First-principles data

According to r2SCAN+rVV10, at 0 K, by one route, tungsten sulfide tetrabromide (space group No. 79) has a spontaneous polarisation of 51.0 μC/cm².
According to r2SCAN, at 0 K, by one route, Na3YF6 (space group Pna21) has a spontaneous polarisation of 39.9 μC/cm².
According to r2SCAN, at 0 K, by one route, K₂O₃PbSn (space group No. 4) has a spontaneous polarisation of 4.5 μC/cm².
At the r2SCAN+rVV10, at 0 K, by one route level, Ag₂ClGaS₂ (space group No. 36) shows a spontaneous polarisation of 49.2 μC/cm².
At the r2SCAN+rVV10, at 0 K, by one route level, Na₂S₄SnSr (space group No. 42) shows a spontaneous polarisation of 44.1 μC/cm².
According to r2SCAN, at 0 K, by one route, CsGeLaTe₄ (space group No. 4) has a spontaneous polarisation of 8.3 μC/cm².
At the rev-vdW-DF2, at 0 K, by one route level, cadmium(II) hydroxide (space group No. 4) shows a spontaneous polarisation of 31.9 μC/cm².
According to r2SCAN+rVV10, at 0 K, by one route, wurtzite-derived zinc antimony nitride has a spontaneous polarisation of 119.7 μC/cm².
At the r2SCAN, at 0 K, by one route level, rhombohedral BiFeO3 (space group R3c) shows a spontaneous polarisation of 107.5 μC/cm². As measured, BiFeO3 (R3c) has a spontaneous polarisation of 100 μC/cm².
According to r2SCAN+rVV10, at 0 K, by one route, příbramite (CuSbSe2) (space group Pnma) has a spontaneous polarisation of 0.0 μC/cm².
According to r2SCAN+U, at 0 K, by one route, lithium hexafluoroferrate(III) (space group No. 146) has a spontaneous polarisation of 35.7 μC/cm².
At the r2SCAN+D4, at 0 K, by one route level, BiLiSe₂ (space group No. 43) shows a spontaneous polarisation of 22.9 μC/cm².
According to r2SCAN+rVV10, at 0 K, by one route, tetragonal lead monoxide has a spontaneous polarisation of 0.0 μC/cm².
At the r2SCAN+rVV10, at 0 K, by one route level, proton-ordered ice Ic (dihydrogen monoxide) shows a spontaneous polarisation of 45.5 μC/cm².
According to r2SCAN+rVV10, at 0 K, by one route, NbO₆Re (space group No. 79) has a spontaneous polarisation of 65.7 μC/cm².
According to vdW-DF-cx, at 0 K, by one route, BiClF₂ (space group No. 8) has a spontaneous polarisation of 76.6 μC/cm².